Computed values

hydroxylated (101) face of α-cristobalite SiO2 with 4.9 OH nm⁻² present as single silanols, band of the Si-O stretch of OH bonded to Si (mixed with the bend of OH bonded to Si; motion of the slab's own bonds; one mode per cell) at the reacting site after the step O-MoOCl3* + H2S → O-MoOCl2(SH)* + HCl (earlier: MoOCl4 binds at O-H and loses Cl as HCl), 1.6 nm² supercell by r2SCAN+rVV10 (remark: not checked against measurements; the product may have lower forms) => infrared intensity (per cell, field normal to the surface) 7.7 km/mol
bare buckled-dimer Si(100)-p(2×2) surface, band of the antisymmetric N-C stretch of CH3 bonded to N (mixed with the rock of CH3 bonded to N; the 2nd highest in wavenumber of 3 such; one mode per cell) at the reacting site after the step HfCp(NMe2)3 → Hf(C5H5)(NMe2)2* + NMe2*, 1.2 nm² supercell by r2SCAN+rVV10 (remark: not checked against measurements; the product may have lower forms) => infrared intensity (per cell, field normal to the surface) 8.0 km/mol